Simulation summary

We ran HSE06 on NaLiCuF6(11-20) (P312) (7.5 Å slab) and found that its computed band gap is 0.62 eV.
When Ga5P4Sb (Cm) is calculated with PBEsol, the polycrystalline shear wave velocity is 3.213 km s⁻¹ and the elastic Debye temperature θ_D is 381.2 K.
We ran LDA on a zinc-for-silicon substitution (site 1 of 2) in α-Si3N4 (1/12 substitution) (remark: doubtful: the moment doesn't fit the electron count, so bands are partly filled on this k-mesh) and found that its total magnetic moment per cell is 1.544 Bohr magnetons and its maximum atom-resolved spin moment is 0.154 Bohr magnetons.
We ran PET-OMat-S (machine-learned potential) on La2Zn3Ag5 (C2) (remark: doubtful: the cell and its end members may not have kept one structure) and found that its ΔH_mix relative to LaZn4 (Cmcm) and LaAg4 (Cmcm) is -16.62 meV atom⁻¹.
When CsLiCdTe2(100) (I-4m2) (9.2 Å slab) is calculated with PBEsol, the ionisation energy is 4.92 eV.
When a neutral Mo-on-W antisite (next to 4 Mo and 4 W) in TaW2Mo (F-43m) (32-atom cell) is calculated with HSE06, the density of states N(E) averaged over approximately E_F ± 0.4 eV is 0.375 states/eV per atom.
When Au substituting for Zn in ScPd2Zn3 (P6/mmm) (1 in 18) is calculated with r2SCAN+SOC, the density of states N(E) averaged over approximately E_F ± 0.4 eV is 0.507 states/eV per atom.
When Bi substituting for Sr (6-fold site) in Sr3SiO5 (P4/ncc) (1 in 12) is calculated with DD-RSH-CAM (remark: doubtful), the computed maximum bandgap in the neighbourhood of the Fermi energy is 3.170 eV.
We ran PBEsol on the (100) surface of La3PdZn (C2/m) (8.2 Å film) and found that its density of states N(E) averaged over approximately E_F ± 0.2 eV is 1.211 states/eV per atom.
When IrAg2CuAl4(11-20) (P3m1) (6.3 Å slab) is calculated with r2SCAN+SOC (remark: doubtful: the cells may differ in a second way, such as a distortion that only some of them made, so their differences needn't come from the stated change), the density of states N(E) averaged over approximately E_F ± 0.2 eV is 0.437 states/eV per atom.
When Hg3Zn2Te5(100) (C2) (10.0 Å slab) is calculated with HISS, the electron affinity χ is 3.78 eV.
When Ti2Fe4AlGa (Pmma) is calculated with LDA (VWN), the density of states N(E) averaged over approximately E_F ± 0.4 eV is 1.058 states/eV per atom, the DOS spin polarization near E_F is -25.88 % and the maximum atom-resolved spin moment is 0.601 Bohr magnetons.
When an iron-for-chromium substitution in V3Cr (P4/mmm) (1/8 substitution) is calculated with HSE06, the density of states N(E) averaged over approximately E_F ± 0.4 eV is 0.932 states/eV per atom.
When a sheet of 2H-SnS2 (P-3m1) (3 layers) is calculated with HSE06@PBE, the computed band gap is 2.38 eV. Experimentally, SnS2 (P-3m1) has a band gap of 2.27 eV (monolayer).
When AgSnSb (Pbca) is calculated with PET-MAD-S 1.6 (machine-learned potential), the V/N is 25.2 Å³ per atom.
We ran PBEsol on CaCuIn4 (P21/m) and found that its density of states N(E) averaged over approximately E_F ± 0.4 eV is 0.311 states/eV per atom.